| Formula | Symmetry | Case | Method | Result | measured |
|---|---|---|---|---|---|
| GdMgCu2 | #225 | - | DFT (r2SCAN) | volumetric mass density 6.95 g/cc; ΔE vs. competing phases 46 meV/atom; atomisation energy per atom 3.52 eV per atom; density of states at the Fermi energy 0.60 per eV per atom | - |
| CaZnSi | #194 | - | DFT (PBE) | volumetric mass density 3.47 g/cc; atomisation energy per atom 2.98 eV per atom; density of states at the Fermi energy 0.17 per eV per atom | - |
| LaTaON2 | #46 | - | r²SCAN+D4 | volumetric mass density 9.12 g/cc; ΔE vs. competing phases 14 meV/atom | - |
| Eu2AgAlSn2 | #156 | - | r²SCAN+rVV10 | E_form -0.60 eV per atom | - |
| Tb4MnNi3Si4 | Pm | - | DFT (r2SCAN) | volume 17.5 A^3/atom | - |
| LiBH4 | #82 | - | DFT (r2SCAN) | net magnetic moment μ 0.00 Bohr magnetons per atom | - |
| RbCuFeF7 | #107 | - | DFT (r2SCAN) | volume 15.8 A^3/atom | - |
| NiCO3 | R-3c | - | r²SCAN+U | volumetric mass density 4.38 g/cc; ΔE vs. competing phases -135 meV/atom | density 4.388 g/cm³ (gaspeite) |
| Li3Yb3Sb2As | #189 | - | DFT (r2SCAN) | volume 23.1 A^3/atom | - |
| Gd2PdN2 | #139 | - | DFT (PBE) | calculated bandgap energy 0.00 eV | - |
| V3O7 | #82 | - | DFT (PBE) | volume 32.4 A^3/atom | - |
| Li2MoSiO5 | #129 | NM calculation | DFT (r2SCAN) | volumetric mass density 3.85 g/cc; atomisation energy per atom 5.42 eV per atom | - |
| cubic TiO2 | #225 | - | DFT (PBE) | volumetric mass density 4.71 g/cc; ΔE vs. competing phases 311 meV/atom; atomisation energy per atom 6.59 eV per atom | TiO2 (phase not stated): cohesive energy 6.45 eV per atom (heats of formation); TiO2 (rutile, P42/mnm): density 4.26 g/cm³ (specific gravity) |
| LiMgPtAs | #216 | - | DFT (r2SCAN) | volume 15.2 A^3/atom | - |
| CsFe2Se3 | #63 | - | r²SCAN+rVV10 | net magnetic moment μ 0.00 Bohr magnetons per atom | - |
| MoOTe | #129 | - | r²SCAN+rVV10 | E_form -0.86 eV per atom | - |
| Cs2TlBiBr6 | #225 | - | r²SCAN with spin-orbit coupling | signed inversion gap at the r2SCAN level (positive if normal, negative if inverted) 0.45 eV | - |
| LaRu2P2 | #139 | - | DFT (r2SCAN) | volumetric mass density 7.53 g/cc; ΔE vs. competing phases -87 meV/atom; atomisation energy per atom 5.81 eV per atom; density of states at the Fermi energy 0.54 per eV per atom | - |
| Rb2Mg(CO3)2 | #166 | - | r²SCAN+rVV10 | net magnetic moment μ 0.00 Bohr magnetons per atom | - |
| GdSi2 | #227 | - | DFT (r2SCAN) | net magnetic moment μ 2.47 Bohr magnetons per atom | - |
| Sc2Rh9Zn9 | C2/m | - | DFT (r2SCAN) | volume 13.9 A^3/atom | - |
| Cs2PdBr5 | #139 | element: Br | DFT (r2SCAN) | electric field gradient Vzz at the Br site 54.13 10²¹ V/m²; Br quadrupolar asymmetry parameter ηQ 0.00; ⁷⁹Br quadrupolar coupling constant CQ 404.0 MHz; ν_NQR(⁷⁹Br) 202.0 MHz | - |
| RbSrPt4 | #65 | - | DFT (r2SCAN) | net magnetic moment μ 0.00 Bohr magnetons per atom | - |
| BaMn(TeO3)2 | #148 | - | r²SCAN+U | E_form -1.64 eV per atom | - |